Simulation summary

Sr$_{2}$MnGa$_{2}$O$_{6}$ in Cmce; DFT (r2SCAN); maximum spin magnetic moment on a single atom 4.540 μ_B